Formula & Space group & Functional & Minimum selenium–oxygen bond distance d$_{min}$ [Å] & Minimum manganese–oxygen bond distance d$_{min}$ [Å] \\
\hline
orthorhombic manganese(II) selenate (MnSeO$_{4}$) & Pnma & r2SCAN+U & 1.63 & 2.08 \\